Calculated properties

Q: What does rev-vdW-DF2 on r²SCAN+rVV10 geometries give for the reaction Si-O + HCl → Si-Cl + H-O of one molecule with one Si-O bond in densified non-crystalline SiO2 (one bond selected for low ETS, r = 1.64 Å, CN(attacked Si) = 4 O, CN(leaving O) = 2 Si, θ(Si–O–Si) = 133°) (remark: barely checked against measurements; the glass is a bond-switching model; probably about 0.2 eV too low, to judge by coupled cluster on molecules; a higher saddle may lie on the way)?
A: The reaction barrier measured from the free molecule and the empty glass is 0.74 eV and the reaction barrier measured from the molecule's most stable state beside the bond is 0.61 eV.

Q: What does r²SCAN+rVV10 give for the etch step Cl(g) → Cl (on the site's own Si), with the surface's Si-Si and Si-Si (the named bond) parted, and Si-Cl formed (the first reaction of Cl• near the Si-Si back bond of (*Si)2SiCl2; once the site has reacted with 1 Cl2) on Cl-terminated Si(111) with one Cl per top-layer Si atom (1.15 nm^2 surface supercell) (remark: this method missed its lab check on barriers; an adsorbed atom starts beneath the surface; another bond may react more easily; includes the strain of a crowded layer; semilocal DFT tends to lower or remove radicals' barriers; without the halogen atom's spin-orbit coupling)?
A: The ΔETS (relative to the separated reactants) is -0.11 eV.